Relaxed structures from a DFT study of interstitial Ti at the Lomer edge dislocation in Ge (Fd-3m)

They can include metastable forms and reference structures, such as a clean host or a free molecule. Learned potentials proposed many of the starting structures, and made any amorphous part.

The defect in the dipole's cell (Ge560Ti, charge -2), relaxed in r2SCAN:
561
Lattice="19.962 -20.1924 -2.0262 19.9653 20.1924 1.9898 0 0 16.0607" pbc="T T T"
Ge 32.748 -6.394 -0.072
Ge 30.757 -4.885 -0.062
Ge 20.042 -18.032 -0.019
Ge 18.155 -16.555 -0.019
Ge 22.148 -16.588 -0.022
Ge 20.495 -12.264 -0.019
Ge 24.507 -12.26 -0.024
Ge 16.585 -12.216 -0.015
Ge 12.647 -12.11 -0.013
Ge 14.651 -10.78 -0.014
Ge 18.559 -10.792 -0.015
Ge 22.506 -10.807 -0.02
Ge 26.577 -10.835 -0.024
Ge 8.656 -6.779 -0.009
Ge 12.65 -6.777 -0.013
Ge 16.529 -6.609 -0.014
Ge 20.421 -6.472 -0.016
Ge 24.508 -6.39 0.003
Ge 28.617 -6.31 -0.03
Ge 10.652 -5.479 -0.01
Ge 6.794 -5.269 -0.009
Ge 14.514 -5.268 -0.012
Ge 18.364 -5.051 -0.014
Ge 22.372 -5.012 -0.021
Ge 34.866 -4.974 -0.039
Ge 26.508 -4.887 0.049
Ge 9.397 -1.314 -0.01
Ge 11.886 -1.314 -0.011
Ge 5.644 -0.819 -0.006
Ge 15.626 -0.812 -0.017
Ge 1.617 -0.742 -0.005
Ge 19.641 -0.72 -0.018
Ge 37.509 -0.692 -0.038
Ge 33.404 -0.565 -0.034
Ge 23.525 -0.55 -0.026
Ge 28.02 -0.909 0.237
Ge 19.692 -19.443 1.99
Ge 22.334 -15.152 1.986
Ge 18.351 -15.134 1.988
Ge 20.391 -13.695 1.987
Ge 24.425 -13.73 1.983
Ge 16.506 -13.591 1.991
Ge 10.648 -9.437 1.997
Ge 14.663 -9.435 1.993
Ge 18.57 -9.392 1.991
Ge 22.521 -9.349 1.985
Ge 26.592 -9.327 1.982
Ge 30.63 -9.343 1.979
Ge 8.636 -8.11 1.999
Ge 12.659 -8.11 1.995
Ge 16.588 -7.985 1.993
Ge 20.501 -7.907 1.989
Ge 24.525 -7.894 1.984
Ge 28.62 -7.824 1.98
Ge 10.647 -4.177 1.997
Ge 6.88 -3.908 1.999
Ge 14.416 -3.905 1.996
Ge 18.151 -3.626 1.99
Ge 22.085 -3.593 1.989
Ge 31.098 -3.495 1.976
Ge 35.098 -3.521 1.973
Ge 26.686 -3.299 1.98
Ge 8.877 -2.602 1.997
Ge 12.415 -2.601 1.997
Ge 28.997 -2.327 1.981
Ge 5.211 -2.218 2.002
Ge 16.078 -2.207 1.993
Ge 20.012 -2.128 1.991
Ge 37.234 -2.12 1.97
Ge 33.182 -2.017 1.973
Ge 23.817 -1.943 1.991
Ti 25.914 -0.587 1.984
Ge 8.27 1.975 2
Ge 12.987 1.978 1.994
Ge 4.104 2.117 2.004
Ge 17.13 2.133 1.99
Ge 21.09 2.234 1.988
Ge 36.042 2.215 1.972
Ge 24.841 2.42 1.985
Ge 28.752 2.496 1.978
Ge 32.336 2.58 1.977
Ge 10.63 3.245 1.997
Ge 6.299 3.5 2
Ge 14.948 3.508 1.994
Ge 19.016 3.65 1.99
Ge 22.872 3.823 1.987
Ge 26.757 3.855 1.982
Ge 34.346 3.887 1.976
Ge 30.516 4.11 1.978
Ge 8.623 7.833 1.999
Ge 12.672 7.826 1.994
Ge 16.747 7.928 1.991
Ge 20.743 7.951 1.987
Ge 24.66 7.977 1.983
Ge 28.593 8.092 1.981
Ge 10.655 9.334 1.995
Ge 14.689 9.34 1.991
Ge 18.742 9.391 1.989
Ge 22.693 9.403 1.984
Ge 26.59 9.418 1.982
Ge 30.605 9.418 1.979
Ge 24.749 13.58 1.982
Ge 16.863 13.732 1.985
Ge 20.882 13.698 1.986
Ge 22.918 15.134 1.986
Ge 18.948 15.157 1.988
Ge 28.023 -0.911 3.726
Ge 26.507 -4.885 3.914
Ge 25.408 1.035 3.942
Ge 20.048 -18.033 3.997
Ge 18.164 -16.552 3.996
Ge 22.152 -16.587 3.994
Ge 20.495 -12.264 3.994
Ge 24.507 -12.26 3.99
Ge 16.585 -12.217 3.998
Ge 12.646 -12.113 3.996
Ge 14.651 -10.782 3.998
Ge 18.559 -10.792 3.997
Ge 22.506 -10.807 3.99
Ge 26.577 -10.835 3.988
Ge 8.657 -6.779 4.007
Ge 12.65 -6.778 4.003
Ge 16.528 -6.611 4.001
Ge 20.42 -6.472 3.994
Ge 24.508 -6.389 3.965
Ge 32.745 -6.391 4.026
Ge 28.615 -6.308 3.988
Ge 10.652 -5.48 4.005
Ge 6.795 -5.268 4.008
Ge 14.514 -5.268 4.002
Ge 18.362 -5.052 3.996
Ge 22.371 -5.013 3.998
Ge 34.865 -4.972 3.986
Ge 30.754 -4.881 4.016
Ge 9.397 -1.314 4.005
Ge 11.886 -1.313 4.005
Ge 5.644 -0.819 4.011
Ge 15.625 -0.811 4.001
Ge 1.617 -0.741 4.013
Ge 19.639 -0.718 4
Ge 37.509 -0.691 3.979
Ge 33.404 -0.564 3.981
Ge 23.522 -0.547 4.002
Ge 7.868 0.557 4.009
Ge 13.403 0.563 4.002
Ge 3.768 0.697 4.013
Ge 17.487 0.716 3.997
Ge 35.619 0.812 3.981
Ge 21.441 0.86 4.018
Ge 29.308 1.153 3.958
Ge 31.815 1.269 3.967
Ge 10.638 4.781 4.006
Ge 6.435 4.964 4.008
Ge 14.836 4.967 4.004
Ge 18.882 5.07 4.005
Ge 22.816 5.141 4.032
Ge 26.731 5.248 3.973
Ge 34.459 5.251 3.981
Ge 30.579 5.436 3.974
Ge 8.591 6.315 4.007
Ge 12.688 6.313 4.005
Ge 16.803 6.472 4.004
Ge 20.803 6.558 4.018
Ge 24.722 6.607 3.993
Ge 32.579 6.741 3.979
Ge 28.595 6.758 3.987
Ge 14.707 10.832 4.003
Ge 18.759 10.833 4.001
Ge 22.701 10.795 3.994
Ge 26.597 10.76 3.99
Ge 24.676 12.211 3.991
Ge 12.71 12.339 4.004
Ge 16.766 12.277 4
Ge 20.776 12.275 3.996
Ge 19.167 16.588 3.997
Ge 23.114 16.552 3.994
Ge 21.246 18.039 3.994
Ge 24.077 -2.043 5.949
Ge 28.317 -2.021 5.92
Ge 28.792 2.511 5.947
Ge 19.686 -19.443 6.004
Ge 22.336 -15.151 6.001
Ge 18.354 -15.132 6.004
Ge 20.393 -13.693 6.002
Ge 24.426 -13.728 5.998
Ge 16.509 -13.591 6.006
Ge 10.649 -9.44 6.013
Ge 14.659 -9.441 6.009
Ge 18.569 -9.394 6.005
Ge 22.524 -9.341 5.99
Ge 26.589 -9.326 5.993
Ge 30.627 -9.347 6.003
Ge 8.639 -8.111 6.015
Ge 12.659 -8.112 6.011
Ge 16.585 -7.989 6.008
Ge 20.498 -7.907 6
Ge 24.53 -7.878 5.976
Ge 28.617 -7.825 5.988
Ge 10.649 -4.176 6.012
Ge 6.876 -3.905 6.015
Ge 14.425 -3.905 6.01
Ge 18.177 -3.631 6.003
Ge 22.18 -3.563 5.993
Ge 26.305 -3.486 5.963
Ge 34.968 -3.497 5.987
Ge 30.654 -3.289 5.989
Ge 8.877 -2.601 6.014
Ge 12.421 -2.602 6.011
Ge 5.2 -2.218 6.018
Ge 16.096 -2.213 6.005
Ge 20.052 -2.138 5.997
Ge 37.161 -2.112 5.985
Ge 32.993 -1.986 5.986
Ge 8.274 1.975 6.017
Ge 13 1.977 6.012
Ge 4.108 2.117 6.02
Ge 17.158 2.129 6.009
Ge 21.13 2.215 6.037
Ge 36.057 2.215 5.986
Ge 25.073 2.277 6.017
Ge 32.362 2.566 5.97
Ge 10.638 3.245 6.015
Ge 6.303 3.501 6.016
Ge 14.967 3.505 6.013
Ge 19.049 3.647 6.02
Ge 23.013 3.693 6.02
Ge 26.823 3.887 5.982
Ge 34.361 3.885 5.986
Ge 30.559 4.112 5.968
Ge 8.624 7.834 6.015
Ge 12.672 7.827 6.014
Ge 16.749 7.928 6.015
Ge 20.737 7.96 6.024
Ge 24.666 7.98 5.999
Ge 28.593 8.091 5.994
Ge 10.655 9.335 6.016
Ge 14.69 9.34 6.016
Ge 18.738 9.398 6.019
Ge 22.695 9.403 6.004
Ge 26.593 9.422 6
Ge 30.606 9.416 5.993
Ge 24.75 13.58 6
Ge 16.861 13.734 6.014
Ge 20.882 13.699 6.007
Ge 22.918 15.135 6.002
Ge 18.948 15.158 6.005
Ge 27.849 -0.594 7.949
Ge 20.049 -18.033 8.011
Ge 22.153 -16.586 8.009
Ge 18.168 -16.55 8.012
Ge 20.497 -12.26 8.007
Ge 24.505 -12.258 8.005
Ge 16.585 -12.218 8.015
Ge 12.643 -12.125 8.017
Ge 14.647 -10.789 8.016
Ge 18.559 -10.791 8.014
Ge 22.507 -10.8 8.001
Ge 26.574 -10.833 8.001
Ge 8.654 -6.777 8.022
Ge 12.647 -6.778 8.018
Ge 16.524 -6.613 8.015
Ge 20.409 -6.474 8.006
Ge 24.441 -6.438 8.002
Ge 28.566 -6.304 7.995
Ge 32.678 -6.33 8.005
Ge 10.65 -5.478 8.02
Ge 6.791 -5.267 8.023
Ge 14.511 -5.269 8.017
Ge 18.358 -5.054 8.011
Ge 22.351 -5.01 8.001
Ge 34.823 -4.955 7.997
Ge 26.404 -4.935 7.988
Ge 30.636 -4.798 7.999
Ge 9.403 -1.311 8.02
Ge 11.895 -1.314 8.02
Ge 5.641 -0.82 8.026
Ge 15.652 -0.817 8.014
Ge 1.61 -0.743 8.027
Ge 19.684 -0.738 8.011
Ge 23.718 -0.688 7.998
Ge 37.495 -0.692 7.994
Ge 33.385 -0.564 7.995
Ge 7.868 0.556 8.024
Ge 13.421 0.558 8.016
Ge 3.765 0.697 8.027
Ge 17.525 0.704 8.011
Ge 21.559 0.767 8.008
Ge 25.598 0.823 7.986
Ge 35.613 0.818 7.995
Ge 29.348 1.296 7.996
Ge 31.843 1.299 7.994
Ge 10.641 4.781 8.022
Ge 6.436 4.965 8.024
Ge 14.846 4.965 8.021
Ge 18.894 5.062 8.027
Ge 22.87 5.088 8.026
Ge 26.743 5.25 7.995
Ge 34.463 5.249 7.994
Ge 30.589 5.428 7.98
Ge 8.592 6.315 8.022
Ge 12.692 6.312 8.023
Ge 16.813 6.469 8.025
Ge 20.836 6.52 8.022
Ge 24.734 6.605 8.005
Ge 32.584 6.74 7.99
Ge 28.608 6.756 8
Ge 14.713 10.82 8.037
Ge 18.756 10.841 8.024
Ge 22.705 10.795 8.011
Ge 26.6 10.76 8.008
Ge 24.679 12.211 8.009
Ge 12.719 12.314 8.045
Ge 16.763 12.277 8.024
Ge 20.778 12.274 8.014
Ge 19.115 16.596 8.012
Ge 23.094 16.555 8.009
Ge 21.217 18.041 8.009
Ge 19.685 -19.443 10.019
Ge 18.357 -15.129 10.02
Ge 22.336 -15.149 10.016
Ge 20.397 -13.688 10.018
Ge 24.425 -13.727 10.013
Ge 16.509 -13.59 10.025
Ge 10.647 -9.439 10.027
Ge 14.658 -9.441 10.023
Ge 18.567 -9.392 10.022
Ge 22.507 -9.355 10.016
Ge 26.576 -9.331 10.012
Ge 30.611 -9.332 10.008
Ge 8.637 -8.11 10.028
Ge 12.658 -8.111 10.025
Ge 16.583 -7.988 10.023
Ge 20.496 -7.903 10.019
Ge 24.507 -7.903 10.014
Ge 28.588 -7.813 10.009
Ge 10.649 -4.176 10.028
Ge 6.876 -3.904 10.029
Ge 14.427 -3.906 10.025
Ge 18.178 -3.636 10.02
Ge 22.165 -3.589 10.018
Ge 26.273 -3.498 10.012
Ge 34.951 -3.495 10.005
Ge 30.615 -3.26 10.008
Ge 8.878 -2.6 10.028
Ge 12.422 -2.603 10.027
Ge 5.198 -2.218 10.033
Ge 16.101 -2.216 10.022
Ge 20.054 -2.146 10.021
Ge 24.076 -2.094 10.018
Ge 37.15 -2.111 10.001
Ge 28.237 -1.972 10.012
Ge 32.976 -1.978 10.005
Ge 8.275 1.974 10.031
Ge 13.011 1.973 10.024
Ge 4.107 2.117 10.035
Ge 17.181 2.117 10.02
Ge 21.196 2.165 10.016
Ge 25.153 2.213 10.016
Ge 36.06 2.216 10.003
Ge 28.823 2.576 10.009
Ge 32.372 2.581 10.008
Ge 10.642 3.242 10.027
Ge 6.303 3.5 10.031
Ge 14.983 3.497 10.024
Ge 19.092 3.611 10.019
Ge 23.074 3.649 10.017
Ge 26.829 3.898 10.011
Ge 34.373 3.893 10.007
Ge 30.595 4.152 10.009
Ge 8.621 7.834 10.03
Ge 12.672 7.825 10.032
Ge 16.751 7.926 10.03
Ge 20.751 7.946 10.019
Ge 24.672 7.974 10.015
Ge 28.6 8.084 10.012
Ge 10.652 9.332 10.033
Ge 14.694 9.332 10.036
Ge 18.747 9.387 10.023
Ge 22.701 9.398 10.016
Ge 26.599 9.416 10.013
Ge 30.609 9.413 10.01
Ge 24.744 13.585 10.014
Ge 20.869 13.706 10.019
Ge 16.832 13.751 10.023
Ge 22.908 15.137 10.016
Ge 18.928 15.162 10.019
Ge 20.048 -18.032 12.026
Ge 18.165 -16.551 12.026
Ge 22.152 -16.586 12.023
Ge 20.496 -12.26 12.03
Ge 24.505 -12.259 12.023
Ge 16.586 -12.215 12.032
Ge 12.646 -12.113 12.039
Ge 14.651 -10.782 12.034
Ge 18.56 -10.79 12.03
Ge 22.506 -10.801 12.031
Ge 26.574 -10.833 12.022
Ge 8.653 -6.778 12.036
Ge 12.647 -6.778 12.033
Ge 16.524 -6.612 12.031
Ge 20.409 -6.474 12.031
Ge 24.442 -6.438 12.027
Ge 28.567 -6.305 12.024
Ge 32.679 -6.331 12.01
Ge 10.649 -5.479 12.035
Ge 6.79 -5.268 12.036
Ge 14.511 -5.269 12.033
Ge 18.359 -5.054 12.031
Ge 22.352 -5.011 12.036
Ge 34.825 -4.96 12.011
Ge 26.405 -4.936 12.037
Ge 30.636 -4.798 12.016
Ge 9.403 -1.311 12.036
Ge 11.895 -1.314 12.035
Ge 5.641 -0.82 12.041
Ge 15.652 -0.818 12.03
Ge 1.609 -0.743 12.042
Ge 19.684 -0.738 12.031
Ge 23.718 -0.687 12.037
Ge 37.495 -0.692 12.009
Ge 33.385 -0.564 12.014
Ge 7.868 0.556 12.038
Ge 13.421 0.558 12.032
Ge 3.765 0.697 12.042
Ge 17.524 0.703 12.03
Ge 21.558 0.768 12.027
Ge 25.598 0.822 12.044
Ge 35.613 0.818 12.01
Ge 29.349 1.296 12.022
Ge 31.844 1.3 12.022
Ge 10.641 4.779 12.034
Ge 6.435 4.964 12.038
Ge 14.849 4.959 12.029
Ge 18.899 5.055 12.013
Ge 22.871 5.086 12.009
Ge 26.744 5.248 12.029
Ge 34.464 5.249 12.02
Ge 30.59 5.427 12.038
Ge 8.591 6.313 12.036
Ge 12.695 6.304 12.032
Ge 16.822 6.457 12.022
Ge 20.839 6.517 12.015
Ge 24.735 6.604 12.023
Ge 32.585 6.74 12.024
Ge 28.609 6.755 12.023
Ge 14.692 10.841 12.032
Ge 18.748 10.844 12.022
Ge 22.701 10.797 12.021
Ge 26.598 10.761 12.019
Ge 24.675 12.211 12.019
Ge 16.751 12.284 12.025
Ge 20.771 12.276 12.023
Ge 12.688 12.352 12.033
Ge 19.107 16.596 12.027
Ge 23.09 16.555 12.025
Ge 21.212 18.04 12.025
Ge 27.851 -0.595 12.077
Ge 19.692 -19.443 14.032
Ge 22.334 -15.151 14.032
Ge 18.35 -15.134 14.036
Ge 20.39 -13.695 14.034
Ge 24.424 -13.729 14.029
Ge 16.507 -13.59 14.039
Ge 10.648 -9.437 14.042
Ge 14.662 -9.436 14.04
Ge 18.57 -9.393 14.039
Ge 22.525 -9.341 14.042
Ge 26.59 -9.327 14.031
Ge 30.628 -9.349 14.014
Ge 8.636 -8.111 14.044
Ge 12.659 -8.11 14.041
Ge 16.588 -7.985 14.04
Ge 20.499 -7.906 14.039
Ge 28.618 -7.827 14.031
Ge 10.649 -4.177 14.043
Ge 6.876 -3.906 14.044
Ge 14.426 -3.905 14.04
Ge 18.178 -3.631 14.038
Ge 22.181 -3.564 14.043
Ge 34.969 -3.5 14.021
Ge 30.655 -3.291 14.027
Ge 8.877 -2.602 14.042
Ge 12.421 -2.603 14.043
Ge 5.2 -2.219 14.048
Ge 16.097 -2.213 14.04
Ge 20.053 -2.138 14.044
Ge 37.161 -2.113 14.016
Ge 32.994 -1.988 14.021
Ge 8.274 1.974 14.045
Ge 13.001 1.976 14.037
Ge 4.107 2.117 14.049
Ge 17.16 2.126 14.033
Ge 21.132 2.213 14
Ge 36.057 2.216 14.019
Ge 25.074 2.276 14.013
Ge 32.363 2.566 14.046
Ge 10.637 3.244 14.041
Ge 6.302 3.5 14.046
Ge 14.969 3.502 14.037
Ge 19.052 3.643 14.022
Ge 23.015 3.692 14.015
Ge 26.824 3.887 14.042
Ge 34.361 3.886 14.028
Ge 30.56 4.112 14.05
Ge 8.621 7.833 14.043
Ge 12.672 7.824 14.033
Ge 16.754 7.919 14.025
Ge 20.738 7.958 14.01
Ge 24.667 7.979 14.028
Ge 28.593 8.09 14.028
Ge 10.652 9.331 14.036
Ge 14.696 9.327 14.025
Ge 18.739 9.395 14.02
Ge 22.695 9.401 14.025
Ge 26.593 9.421 14.026
Ge 30.606 9.416 14.025
Ge 24.744 13.582 14.027
Ge 16.835 13.743 14.036
Ge 20.869 13.703 14.032
Ge 22.908 15.135 14.031
Ge 18.928 15.16 14.034
Ge 24.531 -7.879 14.053
Ge 26.306 -3.487 14.061
Ge 24.077 -2.043 14.087
Ge 28.318 -2.022 14.106
Ge 28.793 2.51 14.071
Ge 13.403 0.562 16.047
Ge 17.489 0.714 16.045
Ge 35.62 0.812 16.023
Ge 21.444 0.858 16.02
Ge 31.815 1.268 16.048
Ge 10.637 4.78 16.049
Ge 14.837 4.966 16.043
Ge 18.883 5.069 16.034
Ge 22.816 5.14 16.001
Ge 34.46 5.253 16.032
Ge 30.579 5.436 16.044
Ge 12.687 6.313 16.045
Ge 16.804 6.47 16.04
Ge 20.803 6.557 16.018
Ge 24.723 6.607 16.034
Ge 32.579 6.741 16.035
Ge 28.596 6.758 16.036
Ge 14.716 10.815 16.026
Ge 18.76 10.831 16.036
Ge 22.702 10.794 16.034
Ge 26.597 10.76 16.035
Ge 24.676 12.209 16.034
Ge 12.721 12.311 16.021
Ge 16.766 12.27 16.037
Ge 20.776 12.273 16.037
Ge 19.115 16.594 16.042
Ge 23.094 16.553 16.039
Ge 21.217 18.039 16.039
Ge 7.868 0.556 16.053
Ge 3.768 0.697 16.056
Ge 25.409 1.036 16.09
Ge 29.308 1.153 16.06
Ge 6.434 4.964 16.054
Ge 26.731 5.248 16.051
Ge 8.59 6.315 16.051
